Simulation summary

At the DFT-r2SCAN level, the (130) twin boundary in the monoclinic phase of HfO2 (remark: not checked against measurements; a lower structure may exist) shows a separation work of 2.84 J/m².
At the transition-state theory on r2SCAN+rVV10 level, the reaction N-H* + SiMe3Cl → N-SiMe2Cl* + CH4 (first ligand exchange) on beta-Si3N4 (0001) surface, 6.0 NH2/nm² + 6.0 NH/nm² (1.50 nm² cell) (remark: this method missed its lab check on barriers; a higher saddle may lie on the way) shows a lg(r/s⁻¹) per free surface site, gas → TS, 1 Torr, 100 °C of -24.1, a lg(r/s⁻¹) per free surface site, gas → TS, 1 Torr, 200 °C of -19.2, a lg(r/s⁻¹) per free surface site, gas → TS, 1 Torr, 300 °C of -15.9, a lg(r/s⁻¹) per free surface site, gas → TS, 1 Torr, 400 °C of -13.6, a log10(k/s⁻¹) from the adsorbed state at 100 °C of -17.8 and a log10(k/s⁻¹) from the adsorbed state at 200 °C of -11.7.